Calculated properties

Compound; Space group; System; Theory; Result
GaAlN2; I-42d; -; r2SCAN; "minimum optical phonon frequency ω_min at the Γ point (imaginary modes negative) 218.0 cm^-1; directionally averaged lattice thermal conductivity κL at 300 K 97.23 W/m-K; κph(300 K) perpendicular to the c axis 95.72 W/m-K; average lattice thermal conductivity of the isotopically pure crystal at 300 K 102.4 W/m-K"
Ga4NP2As; Cm; -; PBEsol; minimum optical phonon frequency ω_min at the Γ point (imaginary modes negative) 70.03 cm^-1
V2TaC2; R-3m; -; PBEsol; "minimum optical phonon frequency ω_min at the Γ point (imaginary modes negative) 170.4 cm^-1; ρab (phonon-limited, 300 K) 17.33 μΩ cm; ρc (phonon-limited, 300 K) 15.84 μΩ cm; total EPC strength λ 0.350; electron mean free path (EMFP) at 300 K 6.628 nm"
Cu2Pt3; R-3m; -; MEAM (force field); minimum optical phonon frequency ω_min at the Γ point (imaginary modes negative) 42.03 cm^-1
PdSrH6; R-3m; -; PBEsol; "minimum optical phonon frequency ω_min at the Γ point (imaginary modes negative) 92.45 cm^-1; average ε∞ 5.940; long-wavelength index of refraction (isotropic average) 2.437; refractive index difference ne − no 0.081"
InAl4P5; I-4; -; LDA; minimum optical phonon frequency ω_min at the Γ point (imaginary modes negative) 110.9 cm^-1
Mo2ZrO8; C2/m; +1.12% shear strain between [100] and [010]; rVV10; minimum optical phonon frequency ω_min at the Γ point (imaginary modes negative) 66.45 cm^-1
Pt2FeSb; I4/mmm; on the lattice of FeRh2Sb; r2SCAN; minimum optical phonon frequency ω_min at the Γ point (imaginary modes negative) 66.99 cm^-1